Computed values

Within DFT-r2SCAN, Ga-doped wurtzite Al0.75Sc0.25N with Ga on 8.33% of cation sites (zero external stress, single Al32Sc12Ga4N48 SQS cell, concerted ferroelectric switching via layered hexagonal geometry) (remark: not checked against measurements) is found to have a barrier height for polarization switching of 149.6 meV per formula unit and an E_reversed − E_initial (dopants fixed in place) of 5.3 meV per formula unit.